{"formula": "anticotunnite Li2S", "case": "under biaxial strain of -0.5% in the (100) plane", "xc": "DFT (PBEsol)", "energy relative to the unstrained structure [meV/atom]": 0.235, "mean in-plane stress σ∥ (positive = tensile) [GPa]": -0.541}
{"formula": "Cs1 F1 H1", "sg": "C2/m", "case": "-0.75% strain applied along the [100] axis", "xc": "DFT (PBEsol)", "energy relative to the unstrained structure [meV/atom]": 0.161, "longitudinal stress in uniaxial tension (+) or compression (−) [GPa]": -0.293}
{"formula": "Ba2 O6 Ta1 Tl1", "sg": "Fm-3m", "case": "+0.8% strain applied along the [001] axis", "xc": "DFT (r2SCAN)", "energy relative to the unstrained structure [meV/atom]": 0.509, "longitudinal stress in uniaxial tension (+) or compression (−) [GPa]": 1.347}
{"formula": "ordered MgSe0.5Te0.5", "sg": "R-3m", "case": "+1% strain applied along the [1-100] axis", "xc": "LAK", "energy relative to the unstrained structure [meV/atom]": 0.657, "longitudinal stress in uniaxial tension (+) or compression (−) [GPa]": 0.895}
{"formula": "Be1 Cd2 O3", "sg": "Imm2", "case": "under biaxial strain of -0.8% in the (001) plane", "xc": "MS1", "energy relative to the unstrained structure [meV/atom]": 0.631, "mean in-plane stress σ∥ (positive = tensile) [GPa]": -0.909}
{"formula": "α-cristobalite SiO2", "case": "(100) biaxial strain, ε∥ = +2%, ε⊥ = 0", "xc": "DFT (PBEsol)", "energy relative to the unstrained structure [meV/atom]": 0.778, "mean in-plane stress σ∥ (positive = tensile) [GPa]": 0.760}
{"formula": "ordered Ge0.625Si0.375", "sg": "R3m", "case": "+2.4% strain applied along the [11-20] axis", "xc": "GFN1-xTB (tight binding)", "energy relative to the unstrained structure [meV/atom]": 4.050, "longitudinal stress in uniaxial tension (+) or compression (−) [GPa]": 2.256}
{"formula": "TeSe3O8", "sg": "Ama2", "case": "-3% uniaxial strain along [010]", "xc": "PET-OMat-S+D3(BJ) (machine-learned potential)", "energy relative to the unstrained structure [meV/atom]": 1.287, "longitudinal stress in uniaxial tension (+) or compression (−) [GPa]": -0.929}
{"formula": "Ag1 P2", "sg": "P21/c", "case": "under biaxial strain of +1% in the (100) plane", "xc": "DFT (PBEsol)", "energy relative to the unstrained structure [meV/atom]": 1.558, "mean in-plane stress σ∥ (positive = tensile) [GPa]": 1.355}
{"formula": "Al1 Cu1 S2", "sg": "P63/mmc", "case": "+2.4% strain applied along the [11-20] axis", "xc": "DFT (r2SCAN)", "energy relative to the unstrained structure [meV/atom]": 3.413, "longitudinal stress in uniaxial tension (+) or compression (−) [GPa]": 2.408}
{"formula": "ordered In0.5Al0.5P", "sg": "P-4m2", "case": "(100) biaxial strain, ε∥ = +3%, ε⊥ = 0", "xc": "DFT (r2SCAN)", "energy relative to the unstrained structure [meV/atom]": 23.02, "mean in-plane stress σ∥ (positive = tensile) [GPa]": 5.019}
{"formula": "Cd3 S2 Te4 Zn3", "sg": "P3m1", "case": "+3.38% shear, axes [1-100] and [0001]", "xc": "DFT (LDA)", "energy relative to the unstrained structure [meV/atom]": 1.497, "shear stress [GPa]": 0.523}
{"formula": "SnGe12Si3", "sg": "P3m1", "case": "-3% biaxial strain in the (0001) plane", "xc": "DFT (LDA)", "energy relative to the unstrained structure [meV/atom]": 22.47, "mean in-plane stress σ∥ (positive = tensile) [GPa]": -5.562}
{"formula": "Al2 Au1 Cu1 Se4", "sg": "I-4", "case": "+1.12% shear, axes [100] and [001]", "xc": "rev-vdW-DF2", "energy relative to the unstrained structure [meV/atom]": -0.032, "shear stress [GPa]": 0.146}
{"formula": "Br2 I2 In2 Pb1", "sg": "C2/m", "case": "under biaxial strain of +2.4% in the (100) plane", "xc": "DFT (r2SCAN)", "energy relative to the unstrained structure [meV/atom]": 2.903, "mean in-plane stress σ∥ (positive = tensile) [GPa]": 0.495}
{"formula": "La2AsTe", "sg": "R-3m", "case": "-1% biaxial strain in the (11-20) plane", "xc": "PET-OMat-S (machine-learned potential)", "energy relative to the unstrained structure [meV/atom]": 2.149, "mean in-plane stress σ∥ (positive = tensile) [GPa]": -1.096}
{"formula": "Cd2 Mg1 S2 Se1", "sg": "I-4m2", "case": "(001) biaxial strain, ε∥ = +2.4%, ε⊥ = 0", "xc": "DFT (PBEsol)", "energy relative to the unstrained structure [meV/atom]": 9.738, "mean in-plane stress σ∥ (positive = tensile) [GPa]": 2.670}
{"formula": "O3 W1", "sg": "Pbcn", "case": "[100] axis strained by +1%, remaining dimensions unchanged", "xc": "DFT (r2SCAN)", "energy relative to the unstrained structure [meV/atom]": 0.545, "longitudinal stress in uniaxial tension (+) or compression (−) [GPa]": 0.612}
{"formula": "Al1 B1 N2", "sg": "P-4m2", "case": "under biaxial strain of -1% in the (001) plane", "xc": "DFT (PBEsol)", "energy relative to the unstrained structure [meV/atom]": 2.750, "mean in-plane stress σ∥ (positive = tensile) [GPa]": -5.344}
{"formula": "ordered Hg0.375Zn0.625S0.625Se0.375", "sg": "P3m1", "case": "under biaxial strain of -1.2% in the (0001) plane", "xc": "DFT (r2SCAN)", "energy relative to the unstrained structure [meV/atom]": 2.269, "mean in-plane stress σ∥ (positive = tensile) [GPa]": -1.336}
{"formula": "Ag1 Bi1 F4", "sg": "I41/amd", "case": "under biaxial strain of +0.8% in the (001) plane", "xc": "DFT (PBEsol)", "energy relative to the unstrained structure [meV/atom]": 0.683, "mean in-plane stress σ∥ (positive = tensile) [GPa]": 0.908}
{"formula": "O4 Tl3 V1", "sg": "Imm2", "case": "-1.5% strain applied along the [100] axis", "xc": "DFT (r2SCAN)", "energy relative to the unstrained structure [meV/atom]": 0.765, "longitudinal stress in uniaxial tension (+) or compression (−) [GPa]": -0.827}
{"formula": "MgAl2SnO6", "sg": "R3", "case": "+0.5% biaxial strain in the (0001) plane", "xc": "MACE-MPA-0 (machine-learned potential)", "energy relative to the unstrained structure [meV/atom]": 0.660, "mean in-plane stress σ∥ (positive = tensile) [GPa]": 2.091}
{"formula": "Al1 Ga1 S3", "sg": "Cc", "case": "+1.5% strain applied along the [001] axis", "xc": "DFT (PBEsol)", "energy relative to the unstrained structure [meV/atom]": 1.174, "longitudinal stress in uniaxial tension (+) or compression (−) [GPa]": 1.178}